one Au atom on free-standing monolayer 1H-MoS2 with Nb in place of one Mo | rev-vdW-DF2 on r²SCAN+rVV10 geometries (remark: the same calculation in r2SCAN+rVV10 missed its lab check) | binding strength at the deepest site, measured from the isolated atom (positive if bound): 1.72 eV | E_TS (through-sheet penetration, free atom = 0): 4.41 eV | energy at the most stable site relative to an adatom on the pristine sheet: -0.83 eV | ΔE_TS for passing through the sheet (ref. adatom on pristine sheet): 5.30 eV
one tungsten atom on an unsupported 1T-phase HfS2 monolayer with one sulfur vacancy on the upper side | RPBE on r²SCAN+rVV10 geometries (remark: the same calculation in r2SCAN+rVV10 missed its lab check) | binding strength at the deepest site, measured from the isolated atom (positive if bound): 4.31 eV | E_TS (through-sheet penetration, free atom = 0): -2.18 eV | energy at the most stable site relative to an adatom on the pristine sheet: -0.24 eV | ΔE_TS for passing through the sheet (ref. adatom on pristine sheet): 1.89 eV
one Li atom on free-standing graphene with a hexavacancy (one ring removed) | RPBE on r²SCAN+rVV10 geometries (remark: the same calculation in r2SCAN+rVV10 missed its lab check) | binding strength at the deepest site, measured from the isolated atom (positive if bound): 3.57 eV | energy at the most stable site relative to an adatom on the pristine sheet: -2.54 eV
one Cr atom on free-standing graphene with a divacancy rebuilt as three pentagons and three heptagons | HSE06+rVV10 on r²SCAN+rVV10 geometries (remark: the same calculation in r2SCAN+rVV10 missed its lab check) | binding strength at the deepest site, measured from the isolated atom (positive if bound): 1.76 eV | E_TS (through-sheet penetration, free atom = 0): 2.29 eV | energy at the most stable site relative to an adatom on the pristine sheet: -1.50 eV | ΔE_TS for passing through the sheet (ref. adatom on pristine sheet): 2.54 eV
single Ru atom on unsupported pristine trigonal-prismatic (1H) monolayer WSe2 at 6% equibiaxial tensile strain | rev-vdW-DF2 on r²SCAN+rVV10 geometries (remark: the same calculation in r2SCAN+rVV10 missed its lab check) | binding strength at the deepest site, measured from the isolated atom (positive if bound): 4.25 eV | E_TS (through-sheet penetration, free atom = 0): -2.81 eV
Mo adatom on monolayer 1H-MoS2 (free-standing, one S vacancy in the upper face) under 4% biaxial tension | HSE06+rVV10 on r²SCAN+rVV10 geometries (remark: the same calculation in r2SCAN+rVV10 missed its lab check) | binding strength at the deepest site, measured from the isolated atom (positive if bound): 4.55 eV | energy at the most stable site relative to an adatom on the pristine sheet: -2.65 eV
one gold atom on an unsupported 1T-phase ZrS2 monolayer with one sulfur vacancy on the upper side | r²SCAN+rVV10 (remark: this method missed its lab check) | binding strength at the deepest site, measured from the isolated atom (positive if bound): 4.35 eV | E_TS (through-sheet penetration, free atom = 0): -1.57 eV | relative energy of the deepest site (zero: Au atom in its bulk): -0.54 eV | ΔE_TS for passing through the sheet (ref. bulk Au): 2.24 eV | energy at the most stable site relative to an adatom on the pristine sheet: -2.72 eV | ΔE_TS for passing through the sheet (ref. adatom on pristine sheet): 0.06 eV
one Al atom on free-standing monolayer h-BN with a single B vacancy whose 3 rim atoms are replaced by O | rev-vdW-DF2 on r²SCAN+rVV10 geometries (remark: the same calculation in r2SCAN+rVV10 missed its lab check) | binding strength at the deepest site, measured from the isolated atom (positive if bound): 0.48 eV | E_TS (through-sheet penetration, free atom = 0): 0.94 eV | energy at the most stable site relative to an adatom on the pristine sheet: -0.16 eV | ΔE_TS for passing through the sheet (ref. adatom on pristine sheet): 1.26 eV
Ni single atom + V_S(top) in free-standing 1H-TaS2 monolayer | RPBE on rev-vdW-DF2 geometries (remark: the same calculation in r2SCAN+rVV10 missed its lab check) | binding strength at the deepest site, measured from the isolated atom (positive if bound): 3.60 eV | E_TS (through-sheet penetration, free atom = 0): -1.39 eV | energy at the most stable site relative to an adatom on the pristine sheet: -0.15 eV | ΔE_TS for passing through the sheet (ref. adatom on pristine sheet): 2.06 eV
Sn/InSe monolayer with one upper-face Se monovacancy (one Sn atom, no substrate) | r²SCAN+rVV10 (remark: this method missed its lab check) | binding strength at the deepest site, measured from the isolated atom (positive if bound): 3.02 eV | E_TS (through-sheet penetration, free atom = 0): -0.21 eV | relative energy of the deepest site (zero: Sn atom in its bulk): 0.37 eV | ΔE_TS for passing through the sheet (ref. bulk Sn): 3.18 eV | energy at the most stable site relative to an adatom on the pristine sheet: -1.79 eV | ΔE_TS for passing through the sheet (ref. adatom on pristine sheet): 1.02 eV
one copper atom on an unsupported 1T-phase HfSe2 monolayer with one selenium vacancy on the upper side | RPBE on r²SCAN+rVV10 geometries (remark: the same calculation in r2SCAN+rVV10 missed its lab check) | binding strength at the deepest site, measured from the isolated atom (positive if bound): 2.75 eV | E_TS (through-sheet penetration, free atom = 0): -1.49 eV | energy at the most stable site relative to an adatom on the pristine sheet: -0.76 eV | ΔE_TS for passing through the sheet (ref. adatom on pristine sheet): 0.49 eV
Cd (single atom) / free-standing pristine hexagonal SiO2 bilayer | r²SCAN+rVV10 (remark: this method missed its lab check) | binding strength at the deepest site, measured from the isolated atom (positive if bound): 0.15 eV | E_TS (through-sheet penetration, free atom = 0): 1.30 eV | relative energy of the deepest site (zero: Cd atom in its bulk): 1.18 eV | ΔE_TS for passing through the sheet (ref. bulk Cd): 2.63 eV